Task: estimate the MACE-MPA-0 (machine-learned potential) result for intermetallic Hf2TiNi (P4mm).
Answer: shear modulus (Hill average) 38.85 GPa, Young's modulus (Hill average) 104.9 GPa, elastic constant C11 191.8 GPa, elastic constant C12 70.79 GPa, elastic constant C13 97.85 GPa and elastic constant C33 140.2 GPa